According to AM05, Al1 In1 N4 Sc2 [Cm] has a formation energy from the elements of -1.3 eV/atom.
According to revTPSS, Ag3 Co1 [Imm2] (remark: doubtful: it includes the strain energy of another functional's geometry) has a formation energy from the elements of 0.3 eV/atom.
At the DFT (PBE) level, Ge1 O4 Ti1 [Pmn2₁] shows a formation energy from the elements of -2.3 eV/atom.
According to PET-OMAD-S (machine-learned potential), Li6 S4 Zn1 [P6₃mc] has a formation energy from the elements of -1.2 eV/atom.
At the DFT (PBEsol) level, Ge1 Ni1 Pt1 Si1 [Pmn2₁] (remark: doubtful: it includes the strain energy of another functional's geometry) shows a formation energy from the elements of -0.5 eV/atom.
When BaTe (Fm-3m) is measured, the formation enthalpy is -64.4 kcal/mol (298 K). According to PBE+D3(BJ), B1 BaTe has a formation energy from the elements of -1.8 eV/atom.
According to DFT (r2SCAN), FeNiF4 [Cmmm] has a formation energy from the elements of -2.3 eV/atom.
At the revPBE level, MgCdTe2 [P-4m2] shows a formation energy from the elements of -0.7 eV/atom.
According to DFT (PBE), Al1 In2 N5 Sc2 [R3m] (remark: doubtful: it includes the strain energy of another functional's geometry) has a formation energy from the elements of -0.8 eV/atom.
At the DFT (PBE) level, B6 Mn21 Tm2 [Fm3̄m] shows a formation energy from the elements of -0.1 eV/atom.
At the PET-OMat-S (machine-learned potential) level, RuCo2Ni [P4/mmm] (remark: not the ground state) shows a formation energy from the elements of 0.1 eV/atom.
At the DFT (PBE) level, SnGe2Te3 [I4/mmm] shows a formation energy from the elements of -0.1 eV/atom.
According to DFT (r2SCAN), Ge2 Hf1 O8 Si1 [Pmmm] has a formation energy from the elements of -2.4 eV/atom.
According to DFT (PBE), C3 Si3 Sn2 Ti2 [R3m] has a formation energy from the elements of 0.4 eV/atom.
According to DFT (PBEsol), F8 Pd1 Pt1 [C2] (remark: doubtful: it includes the strain energy of another functional's geometry) has a formation energy from the elements of -1.2 eV/atom.
According to PBE+D3(BJ), S3 Ta1 Te1 Zr1 [P3m1] has a formation energy from the elements of -1.1 eV/atom.